Simulation summary

BLYP predicts that the (100) surface of Cd4HgSSe4 (Imm2) (8.6 Å film) has a calculated E_gap of 1.4 eV.
PBEsol+DMFT gives Mg₄NiCu (P4/mcc) a maximum dynamically screened moment of a d shell in the paramagnetic state of 0.028 μ_B and a largest instantaneous d-shell magnetic moment of 0.831 μ_B.
DFT (r2SCAN) gives Sr₆Pt₂Au(101̄1) surface (P3̄1m) (9.5 Å film) a mean nearest-neighbour distance of 2.975 Å, a slab thickness d between the centres of the outermost atoms of 8.404 Å and a minimum atomic pair distance r_min of 2.920 Å.
DFT (PBEsol) predicts that the Ni_Pt defect (site 4 of 4) in V₂Pt₉Au (P4/mmm) (1 in 18) (remark: doubtful) has a net spin magnetic moment per cell of 1.135 μ_B.
hybrid DFT (HSE06) predicts that the Pb_Mg defect (site 2 of 6) in Mg₄YCu (Cmmm) (1 in 32) has a substitution energy of -0.8 eV.
PET-OMat-S (machine-learned potential) predicts that Hf₂InN(112̄0) surface (R3m) (9.6 Å film) has a surface formation energy of 1.6 J m-2.
DFT (PBEsol) predicts that GdFe₂B₂(100) surface (I4/mmm) (3.6 Å film) has a WF of 3.1 eV.
DFT (r2SCAN) gives the Si_In defect in CrVO4-type InPO₄ (1 in 6) a substitution energy of 1.2 eV.
optB86b-vdW predicts that Ge substituting for Sb (site 1 of 2) in SnSb4Te7 (P-3m1) (1 in 12) (remark: doubtful: it includes the strain energy of another functional's geometry) has a substitution energy of 0.1 eV.
MS0 gives the Ga_Ge defect (next to 1 S) in Ge₂STe (Pmc2₁) (1 in 16) (remark: doubtful: it includes the strain energy of another functional's geometry) a substitution energy of 0.0 eV.
mBEEF gives a (110) film of Sr3Zn2Sn4 (about 9 Å thick (on the ordered crystal's own axes), with Pb for the outermost Sn) a DOS within ~0.2 eV of E_F of 0.501 states/eV per atom.
DFT (PBEsol) gives the Pb_Ga defect in Y₃GaS₆ (Cmc2₁) (1 in 4) a net spin magnetic moment per cell of 1 μ_B and a maximum atom-resolved spin moment of 0.234 μ_B.
hybrid DFT (HSE06) gives In substituting for Zn in chalcopyrite ZnGeP2 (I-42d) (1 in 10) a calculated widest gap in the density of states around E_F of 1.896 eV and a calculated energy of the lowest unoccupied state relative to the highest occupied state of 0.000 eV. Experiment gives undoped ZnGeP2 (chalcopyrite, I-42d) a band gap of 2.2 eV (298 K).
DFT (r2SCAN) predicts that the Pt_Ni defect in PdNiF₆ (R3̄) (1 in 4) has an a-axis lattice constant of 4.930 Å, a lattice parameter c of 13.67 Å, an average distance from the dopant site to its 6 nearest neighbors of 1.936 Å and a relative variation of the volume per atom of 2.998 %.
hybrid DFT (HSE06) predicts that RaAg₂SnS₄(010) surface (I222) (3.6 Å film) has an ionisation energy of 6.4 eV.
hybrid DFT (HSE06) gives Nb₄Co₄SiGe₃ (P4̄3m) a formation enthalpy of -0.5 eV/atom.